Calculated properties

r²SCAN predicts that MgHfAs2 [R-3m, no. 166] has a Hf 5d PDOS at EF (states/eV/Hf atom) of 0.25, an As 4s PDOS at EF (states/eV/As atom) of 0.001 and an As 4p PDOS at EF (states/eV/As atom) of 0.14.
r²SCAN predicts that ScMg5 [P4/mmm, no. 123] has a Sc 3d PDOS at EF (states/eV/Sc atom) of 1.20.
r²SCAN predicts that Y2AgAl3 [Cm] has an Y 4d PDOS at EF (states/eV/Y atom) of 0.83, an Ag 4d PDOS at EF (states/eV/Ag atom) of 0.061 and an Al 3p PDOS at EF (states/eV/Al atom) of 0.27.
r²SCAN predicts that SrMnIn4 [Cmcm, no. 63] has a Sr 4d PDOS at EF (states/eV/Sr atom) of 0.32, a Mn 3d PDOS at EF (states/eV/Mn atom) of 0.58, an In 5s PDOS at EF (states/eV/In atom) of 0.070 and an In 5p PDOS at EF (states/eV/In atom) of 0.28.
r²SCAN gives V3Sn [Pm-3n, no. 223] a V 3d PDOS at EF (states/eV/V atom) of 0.20, a Sn 5s PDOS at EF (states/eV/Sn atom) of 0.003 and a Sn 5p PDOS at EF (states/eV/Sn atom) of 0.040.
r²SCAN predicts that YFeGe3 [Cmcm] has an Y 4d PDOS at EF (states/eV/Y atom) of 0.25, a Fe 3d PDOS at EF (states/eV/Fe atom) of 0.58, a Ge 4s PDOS at EF (states/eV/Ge atom) of 0.042 and a Ge 4p PDOS at EF (states/eV/Ge atom) of 0.16.
r²SCAN gives Ba3Sr2Au4 [C2/m, no. 12] a Ba 5d PDOS at EF (states/eV/Ba atom) of 0.73, a Sr 4d PDOS at EF (states/eV/Sr atom) of 0.55 and an Au 5d PDOS at EF (states/eV/Au atom) of 0.021.
r²SCAN gives GdOsB4 [Pbam, no. 55] a Gd 5d PDOS at EF (states/eV/Gd atom) of 0.14, a Gd 4f PDOS at EF (states/eV/Gd atom) of 0.029, an Os 5d PDOS at EF (states/eV/Os atom) of 0.34 and a B 2p PDOS at EF (states/eV/B atom) of 0.070.
r²SCAN gives YMgGe [I4/mmm, no. 139] an Y 4d PDOS at EF (states/eV/Y atom) of 0.62, a Ge 4s PDOS at EF (states/eV/Ge atom) of 0.011 and a Ge 4p PDOS at EF (states/eV/Ge atom) of 0.23.
r²SCAN predicts that LaRhHg [Cmcm, no. 63] has a La 5d PDOS at EF (states/eV/La atom) of 0.50, a La 4f PDOS at EF (states/eV/La atom) of 0.060, a Rh 4d PDOS at EF (states/eV/Rh atom) of 0.39 and a Hg 5d PDOS at EF (states/eV/Hg atom) of 0.011.
r²SCAN+rVV10 predicts that Y8SiTe3S3 [R-3m, no. 166] has an Y 4d PDOS at EF (states/eV/Y atom) of 0.63, a Si 3p PDOS at EF (states/eV/Si atom) of 0.078, a Te 5s PDOS at EF (states/eV/Te atom) of 0.005, a Te 5p PDOS at EF (states/eV/Te atom) of 0.082 and a S 3p PDOS at EF (states/eV/S atom) of 0.046.
r²SCAN gives VGaAl2 [I4/mmm, no. 139] a V 3d PDOS at EF (states/eV/V atom) of 0.45, a Ga 4s PDOS at EF (states/eV/Ga atom) of 0.00, a Ga 4p PDOS at EF (states/eV/Ga atom) of 0.031 and an Al 3p PDOS at EF (states/eV/Al atom) of 0.012.
r²SCAN predicts that V6GaP [Pm-3, no. 200] has a V 3d PDOS at EF (states/eV/V atom) of 1.32, a Ga 4s PDOS at EF (states/eV/Ga atom) of 0.018, a Ga 4p PDOS at EF (states/eV/Ga atom) of 0.31 and a P 3p PDOS at EF (states/eV/P atom) of 0.10.
r²SCAN gives Ru4InSb12 [Im-3, no. 204] a Ru 4d PDOS at EF (states/eV/Ru atom) of 1.59, an In 5s PDOS at EF (states/eV/In atom) of 0.024, an In 5p PDOS at EF (states/eV/In atom) of 0.064, a Sb 5s PDOS at EF (states/eV/Sb atom) of 0.017 and a Sb 5p PDOS at EF (states/eV/Sb atom) of 0.70.
r²SCAN+rVV10 predicts that La2ZnP [Cmcm] has a La 5d PDOS at EF (states/eV/La atom) of 1.04, a La 4f PDOS at EF (states/eV/La atom) of 0.080, a Zn 3d PDOS at EF (states/eV/Zn atom) of 0.013 and a P 3p PDOS at EF (states/eV/P atom) of 0.097.
r²SCAN+rVV10 gives BaPdAs [P-6m2, no. 187] a Ba 5d PDOS at EF (states/eV/Ba atom) of 0.24, a Pd 4d PDOS at EF (states/eV/Pd atom) of 0.44, an As 4s PDOS at EF (states/eV/As atom) of 0.021 and an As 4p PDOS at EF (states/eV/As atom) of 0.69.
r²SCAN predicts that LaMgAu2Al2 [P-3m1, no. 164] has a La 5d PDOS at EF (states/eV/La atom) of 1.23, a La 4f PDOS at EF (states/eV/La atom) of 0.076, an Au 5d PDOS at EF (states/eV/Au atom) of 0.098 and an Al 3p PDOS at EF (states/eV/Al atom) of 0.53.
r²SCAN gives Ni5RuZn4 [P4/mmm, no. 123] a Ni 3d PDOS at EF (states/eV/Ni atom) of 0.59, a Ru 4d PDOS at EF (states/eV/Ru atom) of 1.57 and a Zn 3d PDOS at EF (states/eV/Zn atom) of 0.011.
r²SCAN predicts that Ca3AuSn3 [C2/m] has a Ca 3d PDOS at EF (states/eV/Ca atom) of 0.19, an Au 5d PDOS at EF (states/eV/Au atom) of 0.077, a Sn 5s PDOS at EF (states/eV/Sn atom) of 0.015 and a Sn 5p PDOS at EF (states/eV/Sn atom) of 0.29.
r²SCAN gives YMgGa2 [P4/mmm, no. 123] an Y 4d PDOS at EF (states/eV/Y atom) of 0.49, a Ga 4s PDOS at EF (states/eV/Ga atom) of 0.029 and a Ga 4p PDOS at EF (states/eV/Ga atom) of 0.23.
r²SCAN predicts that La3Ag9Zn2 [Immm, no. 71] has a La 5d PDOS at EF (states/eV/La atom) of 1.20, a La 4f PDOS at EF (states/eV/La atom) of 0.13, an Ag 4d PDOS at EF (states/eV/Ag atom) of 0.037 and a Zn 3d PDOS at EF (states/eV/Zn atom) of 0.006.
r²SCAN gives LaRhAl4 [Cmcm] a La 5d PDOS at EF (states/eV/La atom) of 0.46, a La 4f PDOS at EF (states/eV/La atom) of 0.084, a Rh 4d PDOS at EF (states/eV/Rh atom) of 0.25 and an Al 3p PDOS at EF (states/eV/Al atom) of 0.22.
r²SCAN gives ZrFe3Si2 [C2/m, no. 12] a Zr 4d PDOS at EF (states/eV/Zr atom) of 0.52, a Fe 3d PDOS at EF (states/eV/Fe atom) of 0.44 and a Si 3p PDOS at EF (states/eV/Si atom) of 0.16.
r²SCAN predicts that Cr2GeN [Cmcm] has a Cr 3d PDOS at EF (states/eV/Cr atom) of 1.05, a Ge 4s PDOS at EF (states/eV/Ge atom) of 0.047, a Ge 4p PDOS at EF (states/eV/Ge atom) of 0.35 and a N 2p PDOS at EF (states/eV/N atom) of 0.16.
r²SCAN gives BaCuZn [C2/m, no. 12] a Ba 5d PDOS at EF (states/eV/Ba atom) of 0.96, a Cu 3d PDOS at EF (states/eV/Cu atom) of 0.084 and a Zn 3d PDOS at EF (states/eV/Zn atom) of 0.006.
r²SCAN predicts that ZnZr6N4 [Cmcm, no. 63] has a Zn 3d PDOS at EF (states/eV/Zn atom) of 0.024, a Zr 4d PDOS at EF (states/eV/Zr atom) of 0.54 and a N 2p PDOS at EF (states/eV/N atom) of 0.072.
r²SCAN gives Sc3ZrC2S2 [P3m1, no. 156] a Sc 3d PDOS at EF (states/eV/Sc atom) of 0.43, a Zr 4d PDOS at EF (states/eV/Zr atom) of 0.57, a C 2p PDOS at EF (states/eV/C atom) of 0.059 and a S 3p PDOS at EF (states/eV/S atom) of 0.046.
r²SCAN+rVV10 predicts that Cs5BaBr6 [C2/m, no. 12] has a Ba 5d PDOS at EF (states/eV/Ba atom) of 1.23 and a Br 4p PDOS at EF (states/eV/Br atom) of 0.014.
r²SCAN predicts that Sr2Pd3AgGe4 [P-4m2, no. 115] has a Sr 4d PDOS at EF (states/eV/Sr atom) of 0.43, a Pd 4d PDOS at EF (states/eV/Pd atom) of 0.28, an Ag 4d PDOS at EF (states/eV/Ag atom) of 0.11, a Ge 4s PDOS at EF (states/eV/Ge atom) of 0.055 and a Ge 4p PDOS at EF (states/eV/Ge atom) of 0.56.
r²SCAN gives SrIrPd2Ga4 [R-3m, no. 166] a Sr 4d PDOS at EF (states/eV/Sr atom) of 0.43, an Ir 5d PDOS at EF (states/eV/Ir atom) of 0.67, a Pd 4d PDOS at EF (states/eV/Pd atom) of 0.30, a Ga 4s PDOS at EF (states/eV/Ga atom) of 0.079 and a Ga 4p PDOS at EF (states/eV/Ga atom) of 0.35.
r²SCAN+rVV10 predicts that Na2Cu2PuTe4 [C2/m] has a Cu 3d PDOS at EF (states/eV/Cu atom) of 0.14, a Pu 6d PDOS at EF (states/eV/Pu atom) of 0.055, a Pu 5f PDOS at EF (states/eV/Pu atom) of 2.03, a Te 5s PDOS at EF (states/eV/Te atom) of 0.002 and a Te 5p PDOS at EF (states/eV/Te atom) of 0.19.
r²SCAN predicts that Fe4Ir5Ga [P4/mmm] has a Fe 3d PDOS at EF (states/eV/Fe atom) of 0.29, an Ir 5d PDOS at EF (states/eV/Ir atom) of 0.25, a Ga 4s PDOS at EF (states/eV/Ga atom) of 0.004 and a Ga 4p PDOS at EF (states/eV/Ga atom) of 0.018.